Relaxed structures from a DFT study of Be on In's site at the In core of the Lomer edge dislocation in InP (F-43m)

They can include metastable forms and reference structures, such as a clean host or a free molecule. Learned potentials proposed many of the starting structures, and made any amorphous part.

The defect in the dipole's cell (BeIn279P280, charge +3), relaxed in r2SCAN:
560
Lattice="20.6708 -20.9767 -2.0937 20.6722 20.9767 2.0832 0 0 16.707" pbc="T T T"
P 10.992 -5.539 -0.053
In 20.698 -18.76 -0.008
P 22.859 -17.253 -0.008
P 18.726 -17.207 -0.005
In 21.263 -12.776 -0.006
In 25.404 -12.813 -0.013
In 17.213 -12.658 -0.002
In 13.131 -12.462 -0.003
P 23.352 -11.272 -0.009
P 27.552 -11.347 -0.009
P 19.28 -11.203 -0.004
P 11.02 -11.108 -0.003
P 15.232 -11.111 -0.001
In 8.931 -6.952 -0.011
In 13.074 -6.928 -0.025
In 17.202 -6.848 -0.003
In 21.211 -6.751 -0.005
In 25.361 -6.739 -0.007
In 29.583 -6.648 -0.008
In 33.802 -6.646 -0.009
P 15.102 -5.452 -0.005
P 6.955 -5.413 -0.037
P 19.124 -5.233 -0.006
P 23.236 -5.227 -0.006
P 27.413 -5.175 -0.007
P 35.971 -5.173 -0.01
P 31.692 -5.059 -0.009
In 12.338 -1.11 -0.019
In 1.549 -0.765 -0.004
In 5.679 -0.848 -0.012
In 16.34 -0.836 -0.008
In 20.488 -0.763 -0.006
In 24.691 -0.735 -0.007
In 38.692 -0.735 -0.011
In 28.97 -0.648 -0.008
In 34.415 -0.648 -0.009
P 9.104 -2.625 1.962
P 12.915 -2.638 1.984
In 8.531 2.032 2.049
P 20.219 -20.201 2.083
In 23.121 -15.78 2.082
In 19 -15.744 2.085
P 25.284 -14.317 2.082
P 21.108 -14.249 2.083
P 17.114 -14.082 2.088
In 19.297 -9.76 2.085
In 23.37 -9.771 2.082
In 27.549 -9.795 2.081
In 11.019 -9.712 2.083
In 15.215 -9.703 2.078
P 8.915 -8.343 2.078
P 13.112 -8.324 2.068
P 17.263 -8.255 2.088
P 25.449 -8.258 2.081
P 21.315 -8.228 2.083
P 29.618 -8.204 2.08
In 11.001 -4.24 2.086
In 7.02 -4.042 2.071
In 15.014 -4.035 2.073
In 18.914 -3.775 2.082
In 23.024 -3.744 2.082
In 27.264 -3.663 2.081
In 36.119 -3.663 2.079
In 31.692 -3.509 2.08
P 5.246 -2.283 2.083
P 16.787 -2.276 2.08
P 20.88 -2.22 2.08
P 25.045 -2.207 2.082
P 38.336 -2.206 2.078
P 29.363 -2.116 2.081
P 34.02 -2.116 2.079
In 13.508 2.052 2.053
In 4.21 2.197 2.074
In 17.83 2.205 2.073
In 22.013 2.219 2.081
In 26.103 2.249 2.082
In 37.281 2.249 2.078
In 29.916 2.757 2.08
In 33.468 2.756 2.08
P 11.02 3.234 2.077
P 6.476 3.606 2.088
P 15.569 3.617 2.087
P 19.854 3.728 2.082
P 23.986 3.769 2.083
P 27.809 4.07 2.081
P 35.575 4.069 2.08
P 31.692 4.471 2.081
In 8.944 8.024 2.083
In 13.097 8.03 2.083
In 17.314 8.18 2.083
In 21.454 8.209 2.084
In 25.499 8.319 2.082
In 29.58 8.516 2.081
P 11.02 9.615 2.084
P 15.16 9.635 2.084
P 19.366 9.714 2.083
P 23.436 9.78 2.082
P 27.478 9.864 2.082
In 17.355 14.243 2.083
In 21.507 14.232 2.081
In 25.53 14.158 2.066
P 23.589 15.749 2.078
P 19.479 15.752 2.081
In 20.699 -18.761 4.173
P 22.859 -17.253 4.172
P 18.726 -17.21 4.172
In 21.261 -12.776 4.172
In 25.403 -12.812 4.176
In 17.202 -12.646 4.173
In 13.131 -12.458 4.173
P 23.351 -11.272 4.173
P 27.552 -11.347 4.17
P 19.278 -11.203 4.172
P 11.02 -11.102 4.174
P 15.222 -11.092 4.173
In 8.914 -6.969 4.174
In 13.11 -6.961 4.173
In 17.192 -6.833 4.172
In 21.209 -6.751 4.17
In 25.36 -6.738 4.17
In 29.582 -6.648 4.168
In 33.801 -6.647 4.168
P 11.01 -5.601 4.174
P 6.939 -5.43 4.174
P 15.094 -5.428 4.173
P 19.125 -5.231 4.171
P 23.235 -5.227 4.17
P 27.412 -5.175 4.169
P 35.969 -5.174 4.167
P 31.691 -5.059 4.168
In 9.08 -1.523 4.174
In 12.949 -1.518 4.173
In 1.535 -0.771 4.176
In 5.622 -0.839 4.175
In 16.409 -0.83 4.173
In 20.502 -0.77 4.171
In 24.693 -0.736 4.17
In 38.689 -0.736 4.166
In 28.97 -0.649 4.169
In 34.414 -0.649 4.167
P 7.938 0.658 4.174
P 14.094 0.661 4.173
P 3.717 0.772 4.175
P 18.32 0.775 4.172
P 22.49 0.776 4.171
P 26.701 0.829 4.17
P 36.682 0.83 4.166
P 30.575 1.376 4.168
P 32.808 1.376 4.168
In 11.02 4.839 4.173
In 6.661 5.114 4.175
In 15.382 5.125 4.173
In 19.593 5.205 4.172
In 23.711 5.233 4.171
In 27.694 5.502 4.17
In 35.69 5.5 4.168
In 31.692 5.82 4.17
P 8.92 6.454 4.174
P 13.12 6.458 4.173
P 17.431 6.668 4.172
P 21.607 6.734 4.172
P 25.596 6.893 4.171
P 29.587 7.131 4.171
P 33.797 7.13 4.169
In 11.021 11.18 4.173
In 15.165 11.188 4.172
In 19.348 11.217 4.171
In 23.424 11.231 4.166
In 27.482 11.265 4.165
P 17.264 12.723 4.171
P 25.455 12.74 4.159
P 13.093 12.775 4.173
P 21.401 12.757 4.169
In 19.688 17.234 4.17
In 23.793 17.201 4.169
P 21.828 18.757 4.168
P 20.223 -20.204 6.26
In 23.124 -15.781 6.263
In 19.002 -15.745 6.259
P 21.11 -14.25 6.261
P 25.295 -14.331 6.265
P 17.116 -14.083 6.257
In 19.296 -9.759 6.259
In 23.368 -9.766 6.258
In 27.55 -9.793 6.258
In 11.019 -9.711 6.264
In 15.214 -9.702 6.268
P 8.915 -8.343 6.27
P 13.112 -8.324 6.278
P 17.263 -8.255 6.257
P 25.449 -8.257 6.258
P 21.312 -8.225 6.26
P 29.619 -8.202 6.257
In 11.001 -4.24 6.261
In 7.02 -4.042 6.277
In 15.014 -4.035 6.273
In 18.914 -3.775 6.261
In 23.023 -3.744 6.259
In 27.264 -3.663 6.257
In 36.119 -3.663 6.256
In 31.692 -3.509 6.256
P 5.246 -2.283 6.266
P 16.786 -2.276 6.265
P 20.88 -2.22 6.262
P 25.045 -2.207 6.258
P 38.336 -2.206 6.255
P 29.363 -2.116 6.257
P 34.02 -2.116 6.256
In 8.532 2.032 6.299
In 13.508 2.051 6.293
In 4.21 2.197 6.276
In 17.83 2.205 6.271
In 22.013 2.218 6.26
In 26.103 2.249 6.259
In 37.281 2.248 6.255
In 29.916 2.756 6.257
In 33.468 2.755 6.257
P 11.021 3.234 6.27
P 6.476 3.606 6.261
P 15.568 3.617 6.258
P 19.854 3.728 6.261
P 23.986 3.768 6.259
P 27.809 4.069 6.257
P 35.575 4.069 6.256
P 31.692 4.469 6.257
In 8.944 8.025 6.265
In 13.098 8.03 6.263
In 17.316 8.18 6.261
In 21.458 8.214 6.259
In 25.503 8.325 6.258
In 29.58 8.521 6.257
P 11.02 9.615 6.263
P 15.161 9.635 6.261
P 19.368 9.715 6.26
P 23.441 9.789 6.258
P 27.481 9.875 6.257
In 25.515 14.143 6.258
In 17.352 14.241 6.26
In 21.501 14.229 6.259
P 23.583 15.745 6.258
P 19.475 15.751 6.26
P 9.104 -2.626 6.385
P 12.915 -2.638 6.363
In 20.702 -18.761 8.348
P 22.865 -17.26 8.349
P 18.729 -17.209 8.348
In 21.263 -12.774 8.348
In 25.402 -12.807 8.346
In 17.212 -12.658 8.347
In 13.131 -12.462 8.349
P 23.35 -11.269 8.346
P 27.553 -11.345 8.347
P 19.28 -11.202 8.348
P 11.02 -11.108 8.35
P 15.232 -11.11 8.346
In 17.201 -6.848 8.348
In 21.21 -6.75 8.348
In 25.361 -6.738 8.346
In 29.583 -6.647 8.346
In 33.803 -6.646 8.345
P 19.124 -5.233 8.35
P 23.236 -5.227 8.348
P 27.413 -5.175 8.346
P 35.971 -5.173 8.345
P 31.692 -5.058 8.345
In 20.488 -0.763 8.349
In 24.691 -0.736 8.347
In 38.693 -0.736 8.344
In 28.97 -0.649 8.346
In 34.415 -0.649 8.344
P 18.293 0.748 8.349
P 22.486 0.773 8.348
P 26.7 0.828 8.347
P 36.683 0.829 8.344
P 30.576 1.375 8.345
P 32.808 1.375 8.345
In 19.595 5.208 8.348
In 23.712 5.233 8.346
In 27.695 5.501 8.345
In 35.691 5.5 8.344
In 31.692 5.82 8.344
P 17.43 6.666 8.349
P 21.609 6.736 8.346
P 25.597 6.893 8.344
P 29.588 7.131 8.344
P 33.798 7.13 8.343
In 15.165 11.188 8.35
In 19.348 11.217 8.349
P 17.265 12.723 8.349
P 21.402 12.757 8.349
In 19.688 17.234 8.349
In 23.793 17.201 8.348
P 21.828 18.757 8.35
In 8.931 -6.952 8.359
In 13.074 -6.928 8.371
P 10.992 -5.539 8.4
P 15.101 -5.452 8.351
P 6.955 -5.413 8.385
In 12.338 -1.111 8.366
In 1.549 -0.766 8.355
In 5.679 -0.848 8.361
In 16.34 -0.836 8.353
P 7.895 0.626 8.355
P 14.119 0.633 8.354
P 3.737 0.747 8.354
In 11.019 4.841 8.363
In 6.672 5.087 8.368
In 15.382 5.119 8.351
P 8.919 6.452 8.355
P 13.122 6.457 8.352
In 11.021 11.181 8.351
In 23.424 11.231 8.35
In 27.482 11.265 8.35
P 25.455 12.74 8.356
P 13.093 12.776 8.35
In 9.61 -1.175 8.493
P 12.927 -2.654 10.347
P 20.242 -20.209 10.436
In 23.124 -15.782 10.435
In 19.003 -15.746 10.436
P 25.287 -14.319 10.435
P 21.111 -14.25 10.435
P 17.117 -14.085 10.437
In 19.301 -9.761 10.437
In 23.371 -9.767 10.435
In 27.55 -9.792 10.434
In 11.017 -9.718 10.441
In 15.228 -9.717 10.434
P 8.912 -8.354 10.438
P 13.124 -8.351 10.436
P 17.268 -8.257 10.439
P 25.45 -8.256 10.435
P 21.316 -8.225 10.436
P 29.62 -8.202 10.434
In 15.017 -4.043 10.433
In 18.914 -3.773 10.438
In 23.024 -3.743 10.436
In 27.265 -3.663 10.434
In 36.123 -3.661 10.433
In 31.694 -3.509 10.434
P 5.259 -2.278 10.449
P 16.786 -2.277 10.439
P 20.881 -2.22 10.435
P 25.046 -2.206 10.435
P 38.342 -2.206 10.432
P 29.364 -2.116 10.434
P 34.023 -2.116 10.433
In 13.498 2.059 10.415
In 4.216 2.188 10.444
In 17.83 2.206 10.428
In 22.013 2.219 10.434
In 26.104 2.249 10.435
In 37.284 2.248 10.431
In 29.917 2.756 10.434
In 33.469 2.756 10.433
P 11.013 3.218 10.438
P 15.568 3.615 10.442
P 19.855 3.728 10.435
P 23.986 3.768 10.435
P 27.81 4.069 10.433
P 35.577 4.069 10.432
P 31.693 4.47 10.433
In 8.946 8.026 10.442
In 13.099 8.03 10.439
In 17.315 8.18 10.437
In 21.454 8.209 10.436
In 25.499 8.319 10.434
In 29.58 8.515 10.433
P 11.021 9.617 10.439
P 15.161 9.636 10.438
P 19.367 9.715 10.437
P 23.436 9.781 10.435
P 27.479 9.864 10.433
In 17.355 14.243 10.438
In 21.507 14.232 10.437
In 25.53 14.158 10.45
P 23.589 15.749 10.439
P 19.479 15.753 10.438
In 10.939 -4.164 10.515
In 7.096 -3.974 10.464
In 8.513 1.951 10.481
P 6.49 3.578 10.462
P 9.108 -2.477 10.652
In 20.703 -18.762 12.523
P 22.865 -17.259 12.522
P 18.73 -17.21 12.524
In 21.264 -12.776 12.524
In 25.403 -12.807 12.523
In 17.211 -12.657 12.526
In 13.134 -12.463 12.527
P 23.351 -11.269 12.524
P 27.553 -11.345 12.522
P 19.281 -11.204 12.525
P 11.021 -11.113 12.527
P 15.232 -11.107 12.526
In 8.909 -6.965 12.528
In 13.121 -6.97 12.527
In 17.202 -6.841 12.526
In 21.213 -6.75 12.525
In 25.362 -6.737 12.523
In 29.584 -6.647 12.522
In 33.803 -6.646 12.521
P 11.021 -5.627 12.527
P 6.941 -5.424 12.528
P 15.105 -5.441 12.527
P 19.128 -5.232 12.525
P 23.237 -5.226 12.524
P 27.414 -5.174 12.523
P 35.972 -5.173 12.521
P 31.693 -5.058 12.522
Be 8.972 -1.509 12.529
In 12.923 -1.513 12.527
In 1.575 -0.768 12.529
In 5.751 -0.828 12.528
In 16.397 -0.824 12.526
In 20.5 -0.768 12.525
In 24.694 -0.735 12.524
In 38.703 -0.735 12.52
In 28.971 -0.649 12.523
In 34.419 -0.648 12.521
P 8.138 0.418 12.528
P 3.778 0.737 12.529
P 14.086 0.662 12.527
P 18.317 0.773 12.525
P 22.49 0.775 12.524
P 26.702 0.829 12.523
P 36.691 0.828 12.52
P 30.578 1.376 12.522
P 32.811 1.376 12.521
In 11.024 4.828 12.527
In 6.663 5.109 12.528
In 15.383 5.125 12.526
In 19.592 5.204 12.525
In 23.71 5.231 12.524
In 27.694 5.5 12.522
In 35.692 5.499 12.521
In 31.693 5.819 12.522
P 8.923 6.45 12.527
P 13.121 6.456 12.527
P 17.432 6.668 12.525
P 21.607 6.732 12.524
P 25.596 6.891 12.523
P 29.588 7.129 12.521
P 33.799 7.129 12.521
In 11.022 11.182 12.527
In 15.166 11.189 12.526
In 19.347 11.217 12.525
In 23.418 11.225 12.523
In 27.48 11.258 12.522
P 17.265 12.724 12.526
P 25.45 12.728 12.527
P 13.094 12.776 12.527
P 21.4 12.756 12.525
In 19.697 17.238 12.526
In 23.815 17.208 12.526
P 21.84 18.756 12.526
P 9.108 -2.477 14.403
In 10.939 -4.164 14.54
P 20.222 -20.204 14.612
In 23.125 -15.781 14.608
In 19.004 -15.747 14.612
P 25.296 -14.331 14.605
P 21.111 -14.25 14.612
P 17.118 -14.085 14.615
In 19.301 -9.761 14.614
In 23.37 -9.767 14.612
In 27.551 -9.793 14.61
In 11.017 -9.718 14.613
In 15.228 -9.718 14.619
P 8.912 -8.354 14.617
P 13.124 -8.351 14.618
P 17.268 -8.258 14.613
P 25.451 -8.257 14.611
P 21.315 -8.225 14.613
P 29.62 -8.202 14.61
In 7.096 -3.974 14.591
In 15.018 -4.043 14.62
In 18.914 -3.773 14.613
In 23.024 -3.743 14.613
In 27.265 -3.663 14.611
In 36.123 -3.661 14.609
In 31.694 -3.509 14.61
P 5.259 -2.278 14.607
P 16.786 -2.278 14.614
P 20.881 -2.219 14.615
P 25.046 -2.206 14.612
P 38.342 -2.206 14.608
P 29.364 -2.116 14.611
P 34.023 -2.115 14.609
In 8.512 1.951 14.575
In 13.498 2.059 14.637
In 4.216 2.188 14.613
In 17.829 2.206 14.622
In 22.013 2.218 14.614
In 26.104 2.249 14.612
In 37.284 2.248 14.608
In 29.917 2.756 14.61
In 33.47 2.756 14.61
P 11.013 3.218 14.616
P 6.49 3.578 14.593
P 15.568 3.615 14.61
P 19.854 3.727 14.614
P 23.986 3.768 14.612
P 27.81 4.069 14.611
P 35.577 4.069 14.61
P 31.693 4.47 14.61
In 8.946 8.025 14.613
In 13.099 8.03 14.614
In 17.315 8.18 14.614
In 21.454 8.209 14.612
In 25.499 8.319 14.611
In 29.579 8.514 14.611
P 11.021 9.616 14.615
P 15.161 9.636 14.614
P 19.367 9.714 14.614
P 23.436 9.78 14.612
P 27.479 9.865 14.611
In 17.356 14.243 14.614
In 21.508 14.233 14.613
In 25.525 14.151 14.611
P 23.589 15.749 14.612
P 19.479 15.753 14.613
P 12.927 -2.654 14.707
In 9.609 -1.175 16.561
P 7.894 0.626 16.701
P 14.119 0.633 16.699
P 3.737 0.747 16.704
P 18.293 0.748 16.701
P 22.486 0.773 16.701
P 26.7 0.829 16.701
P 36.683 0.83 16.697
P 30.576 1.376 16.699
P 32.808 1.376 16.699
In 11.019 4.841 16.691
In 6.672 5.087 16.688
In 15.381 5.119 16.701
In 19.594 5.207 16.701
In 23.711 5.232 16.701
In 27.695 5.5 16.699
In 35.692 5.499 16.698
In 31.693 5.819 16.699
P 8.919 6.452 16.7
P 13.122 6.457 16.702
P 17.43 6.665 16.702
P 21.608 6.734 16.702
P 25.596 6.891 16.7
P 29.588 7.129 16.7
P 33.799 7.129 16.699
In 11.022 11.181 16.703
In 15.165 11.188 16.703
In 19.348 11.217 16.702
In 23.418 11.225 16.7
In 27.48 11.258 16.701
P 17.264 12.723 16.702
P 25.45 12.728 16.696
P 13.094 12.776 16.703
P 21.401 12.757 16.7
In 19.697 17.238 16.7
In 23.814 17.209 16.699
P 21.84 18.757 16.699
